[PBEsol] In4GaAl2P7 [R3m], at 2 GPa: volume = 22.6 Å³ per atom